Simulation summary

interstitial O2 in amorphous Ga-Zn-O (Ga:Zn = 1:2), cavity-adjacent position occupied in the 0 charge state by spin-triplet O2, both O atoms uncoordinated by metal, εF at the CBM, chemical potential taken from O2 gas; HSE06 (relaxed in HSE06) (remark: a learned potential made the glass; not checked against measurements, and a related check on crystals missed; without dispersion; one site in one model); ΔEf (charge 0) 0.30 eV
polar Pca2₁ HfO2 with cation-site fractions of 12.5% In and 12.5% Nb, no applied stress, one SQS realization with cell contents Hf24In4Nb4O64; LDA (remark: not checked against measurements); a-axis lattice constant 5.187 angstrom; b-axis lattice parameter 4.969 angstrom; unit-cell edge c 5.003 angstrom
octafluorocyclobutane adsorbed on amorphous Si3N4 with 4.3 NH2 and 4.3 NH per nm², molecular adsorbate, areal density 0.86 nm⁻²; r2SCAN+rVV10 (remark: one small patch, and a learned potential made the glass; the surface is metastable, as it has a lower form); smallest interatomic distance between non-bonded adsorbate F and surface H atoms 2.37 angstrom
bare (100)-oriented Si surface reconstructed into a p(2×2) pattern of tilted dimers, reaction BCl3 → BCl2* + Cl*, in-plane cell area 1.18 nm², pressure of the gas 10 Pa; transition-state theory on rev-vdW-DF2//r2SCAN+rVV10 (remark: this method missed its lab check on sticking probabilities; no saddle was found); log10(forward TOF / s⁻¹) at 250 °C, without the back reaction 4.3